First-principles data

Compound	Space group	Method	Formation energy [eV/atom]
PbTiAs2O8	C2/m, No. 12	DFT-LDA	-2.00